First-principles data

formula; space group; case; theory; remark; result
Ru(Me-amd)2 adsorbed on Al-terminated RuAl(100); -; Me-amd: N,N'-dimethylacetamidinate; optB88-vdW//rev-vdW-DF2; the same calculation in rev-vdW-DF2 missed its lab check; formation energy (against Ru(s), CH4(g), NH3(g) and H2(g)) 6.21 eV
slab model of the orthorhombic Pca21 HfO2 (111) surface (free-standing, 4 cation layers); -; polar axis c, with 1 × (OH⁻ added on the positive face and H⁺ added on the negative face) per 45 Å² cell; one-shot HSE06 on r²SCAN+rVV10 orbitals and geometries; "this method missed its lab check; sensitive to the arrangement of H; the k-mesh can miss a band edge"; "ionisation energy (from the bulk band edge, polarization's positive face) 7.77 eV; ionisation energy (from the bulk band edge, polarization's negative face) 7.35 eV"
clean alpha-phase MoO3(010) substrate after Mo(CO)6 adsorption; -; coverage 0.77 per nm², intact; r²SCAN+rVV10; -; "deformation energy of the surface 0.04 eV; deformation energy of the adsorbate 0.02 eV; interaction energy of the deformed adsorbate and surface -0.53 eV; nonlocal dispersion term of the adsorption energy -0.39 eV"
fluorinated wurtzite ZnO(0001), with 5.6 bridging F per nm²; -; etch step *ZnF2 + *O + HF(g) + H2O(g) → *ZnF2-F + *O-H + H2O(g) (HF splitting its H-F bond over ZnF2 and O, with H2O as the proton's relay), 1.08 nm² cell; rev-vdW-DF2//r²SCAN+rVV10; "not checked against measurements; a higher saddle may lie on the way; other bonds change too; the barrier may be largely the molecule's release from another site; the polar slab has an unscreened field"; overall barrier (largest rise from any state to a later one, desorption included) 1.33 eV
Ti(N(CH3)2)2NCl adsorbed on N/Ti-terminated TiN(100); -; -; rev-vdW-DF2; -; "net Bader charge on the adsorbate -1.22 e; work function change on adsorption (one adsorbate per 1.07 nm²) 0.64 eV; highest harmonic wavenumber of the adsorbate 3054 cm-1"
neon–rhodium neutral-atom pair in isolation; -; lowest electronic state found, spin-unrestricted; scalar-relativistic r²SCAN; -; "net number of unpaired spins (2 Å apart) 3; net number of unpaired spins (2.2 Å apart) 3; net number of unpaired spins (2.4 Å apart) 3; net number of unpaired spins (2.6 Å apart) 3; net number of unpaired spins (2.8 Å apart) 3"
low quartz (SiO2); -; nearest-neighbor Ge_Si–Ge_Si pair, charge -1, spin 1/2, about C1 symmetry, nucleus: Ge with 4 O at 1.79 to 1.92 Å, part of the defect and with the most spin; r²SCAN on HSE06 geometries; this charge is never the stable one; net spin on the atom (in its Voronoi cell) 0.398 electrons
amorphous phase of In-Ga-Zn-O with 3:1:1 cation stoichiometry; -; "O atom (bonded to 2 In and 1 Zn; 3.66 Å from the defect) at an O vacancy holding one H (charge +1; as H on metal; the missing O was bonded to 1 In and 3 Zn; nearest metals Zn at 2.0 Å, Zn at 2.1 Å, Zn at 2.4 Å, In at 2.5 Å and In at 3.0 Å)"; r²SCAN; "such values missed their lab check; a learned potential made the glass"; "quadrupole coupling C_Q of ¹⁷O 4.71 MHz; field-gradient asymmetry η 0.83"
low-density non-crystalline InGaZnO4 (mass density 5.24 g/cm³); -; "O atom (neighbours Ga at 1.83 Å (which has 3 O), Ga at 1.87 Å (4 O), Zn at 1.94 Å (4 O); 2.93 Å from the defect) at an O vacancy (charge +1; the missing O was bonded to 2 In and 1 Ga; nearest metals Ga at 1.8 Å, In at 2.3 Å, In at 2.4 Å, Ga at 3.2 Å and In at 3.4 Å)"; HSE06 on r²SCAN geometries; "not checked against measurements; a learned potential made the glass; this form is never the stable one in HSE06"; "isotropic ¹⁷O hyperfine coupling -60.5 MHz; principal ¹⁷O hyperfine value (smallest in size) -47.7 MHz; principal ¹⁷O hyperfine value (middle in size) -48.1 MHz; principal ¹⁷O hyperfine value (largest in size) -85.6 MHz"
sodium–osmium neutral-atom pair in isolation; -; lowest electronic state found, spin-unrestricted; scalar-relativistic r²SCAN; -; "net number of unpaired spins (0.25 Å apart) 1; net number of unpaired spins (0.3 Å apart) 1; net number of unpaired spins (0.35 Å apart) 1; net number of unpaired spins (0.4 Å apart) 1; net number of unpaired spins (0.45 Å apart) 1; net number of unpaired spins (0.5 Å apart) 1"
gaseous MoO2(NH2)⁻; -; singlet, anion of: amidodioxomolybdenum; ωB97X-D3(BJ); -; "zero-point energy 0.825 eV; lowest harmonic wavenumber 100 cm-1; highest harmonic wavenumber 3687 cm-1"
gaseous PdCpF; -; name: (cyclopentadienyl)fluoropalladium; r²SCAN-D4//ωB97X-D3(BJ); a ground state's spin is unsure; electronic energy of the singlet relative to the triplet 0.24 eV
tetragonal P42/nmc HfO2 co-doped with La on 3.12% of cation sites and F on 1.56% of anion sites; -; stress-free, one quasi-random Hf31LaO63F cell; LDA; "not checked against measurements; the tetragonal cell is distorted, and is tetragonal only on average"; mean optical permittivity 5.15
gaseous Mo(CO)⁺; -; cation of: carbonylmolybdenum; ωB97M-V//ωB97X-D3(BJ); -; ground-state spin multiplicity 6
Ba2 Mg17; #166; r2SCAN structure; r²SCAN + Boltzmann transport with a constant mean free path; "this method missed its lab check; the bands' parts of the mean Hall coefficient nearly cancel, so unequal scattering could change even its sign"; "apparent carrier density from the size of the mean Hall coefficient at 295 K 1.38 ×10²² cm⁻³; Hall mobility at 295 K per nm of mean free path 2.09 cm²/(V s)"
C; #227; N_i, in its lowest form at each charge; HSE06; -; "relaxation volume (charge 0) 9.7 Å³; slope of the formation energy with tensile biaxial strain in the (001) plane (charge 0, minimum over orientations) -694 meV/%; slope of the formation energy with tensile biaxial strain in the (001) plane (charge 0, maximum over orientations) -112 meV/%; slope of the formation energy with tensile strain under uniaxial stress along [110] (charge 0, minimum over orientations) -344 meV/%; slope of the formation energy with tensile strain under uniaxial stress along [110] (charge 0, maximum over orientations) -45 meV/%"
CuAu-I Ga0.5Al0.5As; -; Hf_Al, an ordered alloy; r²SCAN with HSE06 band edges; this method missed its lab check on levels; "zero phonon line (hole capture at charge 0) 1.44 eV; relaxation energy (hole capture at charge 0) 0.09 eV; emission width at 300 K (hole capture at charge 0) 0.16 eV"
single Cl atom adsorbed on clean AlN(10-10); -; -; rev-vdW-DF2; the same calculation in r2SCAN+rVV10 missed its lab check on barriers; hopping diffusion barrier in the second easiest direction 1.502 eV
a free-standing (101) film of 6 cation layers cut from tetragonal (P42/nmc) HfO2; -; indexed on a 3.6 × 3.6 × 5.2 Å cell, 1×2 cell, bare, doped with 1 Si for Hf per 89 Å² cell, dopants in the second cation layer; LDA on r²SCAN+rVV10 geometries; the same calculation in r2SCAN+rVV10 missed its lab check; segregation energy from the film's middle (negative if favorable) -0.259 eV per Si
Mg-Ti co-doped wurtzite GaN with 16.7% Mg and 16.7% Ti on the cation sites; -; stress-free, one quasi-random Ga32Mg8Ti8N48 cell; r²SCAN; not checked against measurements; electromechanical coupling kt² 3.4 %
the reaction Al(CH3)2BrCl* → Al(CH3)2Cl* + Br* on Al-terminated Al3Ta(110); -; -; harmonic transition-state theory on rev-vdW-DF2; this method missed its lab check on barriers; "log10 of the forward rate constant in s⁻¹ (200 °C) 6.9; log10 of the forward rate constant in s⁻¹ (300 °C) 7.9; log10 of the forward rate constant in s⁻¹ (400 °C) 8.7; log10 of the backward rate constant in s⁻¹ (300 °C, per site at unit coverages) 5.8"
clean Ru(0001) surface; -; "surface Ru atom (bonded to 9 Ru, and to Br of the adsorbate; level with the adsorbate-free surface's top heavy atom; one of 3 alike) beside adsorbed atomic Br, coverage 0.99 per nm²"; r²SCAN ΔSCF on r²SCAN+rVV10 geometries; -; "core-level Ru 3d5/2 binding energy (from the Fermi level, calibrated to one measured line) 279.71 eV; core-level Ru 3d5/2 binding-energy shift (relative to the substrate's own line) -0.29 eV; initial-state part of the Ru 3d5/2 shift (relative to the substrate's own line) -0.23 eV; final-state (screening) part of the Ru 3d5/2 shift (relative to the substrate's own line) -0.06 eV"
tetragonal P42/nmc phase of ZrO2 in which yttrium replaces 12.5% of the cations, filling consecutive cation planes normal to the polar phase's b axis one at a time, and 3.12% of the oxygen atoms are removed for charge balance; -; stress-free, Zr28Y4O62 cell; LDA; "the same calculation in r2SCAN+rVV10 missed its lab check; the tetragonal cell is distorted, and is tetragonal only on average"; "mean static permittivity (at fixed strain) 31.2; lowest principal static permittivity (at fixed strain) 26.5; middle principal static permittivity (at fixed strain) 30.3; highest principal static permittivity (at fixed strain) 36.7"
in-layer sulfur interstitial in freestanding single-layer 2H-WS2 biaxially stretched by 2%; -; -; r²SCAN+rVV10 + spin-orbit coupling; "the same atoms are lower as another defect; one charge is never the lowest in HSE06 (negative U); such values missed their lab check"; "transition level above valence band (0/-1) 1.94 eV; transition level below conduction band (0/-1) -0.52 eV; transition level relative to the vacuum level (0/-1) -3.85 eV"